First-principles data

compound, space group, case, theory, result, measured
sinoite (N2OSi2), -, "biaxial ε∥ = -1%, (001) plane", DFT-PBEsol, frequency of the lowest Γ-point optical mode (negative values denote imaginary frequencies) 183.6 cm⁻¹; one-third of the trace of the high-frequency dielectric tensor 3.406; mean long-wavelength refractive index 1.846, "unstrained N2OSi2 (sinoite, Cmc21): refractive index = 1.74 (at 589 nm, least principal value)"
rock-salt TiN, Fm-3m, +1% biaxial strain in the (110) plane, GFN1-xTB (tight binding), frequency of the lowest Γ-point optical mode (negative values denote imaginary frequencies) 260.9 cm⁻¹, -
rhombohedral N2SiZn, R3m, "biaxial ε∥ = -0.8%, (0001) plane", DFT-PBEsol, frequency of the lowest Γ-point optical mode (negative values denote imaginary frequencies) 162.6 cm⁻¹, -
CaF2, Fm-3m, "+2% biaxial strain in the (001) plane, other dimensions held", DFT-PBE, frequency of the lowest Γ-point optical mode (negative values denote imaginary frequencies) 207.2 cm⁻¹; one-third of the trace of the high-frequency dielectric tensor 2.231; mean long-wavelength refractive index 1.494; extraordinary minus ordinary refractive index -0.007, "CaF2 (Fm-3m): size of the birefringence = 0.0025 (evaporated film, from columnar microstructure, optic axis normal to film); unstrained CaF2 (Fm-3m): electronic permittivity = 2.05, refractive index = 1.43 (mean index)"